1. InGaZnO4 in the amorphous phase, Zn atom (bonded to 4 O; 2.76 Å from the defect) at interstitial H (charge -1; as a hydroxyl; nearest metals Zn at 2.4 Å, In at 2.6 Å, In at 2.6 Å, Zn at 2.8 Å and In at 3.2 Å): HSE06 on r2SCAN geometries (remark: such values missed their lab check; a learned potential made the glass; it may ionize in a larger cell; metals trap two of the electrons, and in HSE06 such forms are almost never as stable as charge +1; includes a lasting rearrangement of the glass) zinc-67 quadrupolar coupling C_Q 31.2 MHz